Compound  System  Theory  Remark  Result
otherwise clean Si(001)-2×1 at ε∥ = +1.5%  reaction SiH3* → SiH2* + H* (decomposition of an adsorbed fragment; the group's H moves to a surface Si atom that is three or more bonds from its site, and its Si atom bonds to a surface Si atom that is two bonds from its site) at the two atoms of one dimer (Si-SiH3 and Si-H), cell cross-section 2.44 nm² parallel to the surface  HSE06-D3(BJ)//r²SCAN+rVV10  r2SCAN+rVV10 missed its lab check on barriers; a bare dimer is flat rather than buckled in some state; a lower path may exist; a spin crossing wasn't calculated; on this stretched face a flat dimer may be lower  activation barrier 1.00 eV; reverse barrier 1.59 eV
amorphous SiO2 with 4.1 OH/nm²  reaction O-SiH(NMe2)2* → O-SiH(NMeCH2)* + HNMe2 (hydrogen transfer between ligands; following O-H* + SiH(NMe2)3 → O-SiH(NMe2)2* + HNMe2; the grafted Si is bonded to one O of the surface), cell cross-section 1.45 nm² parallel to the surface  ωB97M-V//r²SCAN+rVV10 with a CCSD(T) cluster correction  not checked against measurements; one patch of a glass that a learned potential made  activation barrier 2.71 eV